Within hybrid DFT (HSE06), Ge3O4 in P2_1/c, no. 14 is found to have a theoretical smallest valence-to-conduction band gap at the same k-point of 3.472 eV. Within optB86b-vdW, BeZnGe2Sb3P in P1 is found to have a theoretical smallest valence-to-conduction band gap at the same k-point of 0.443 eV.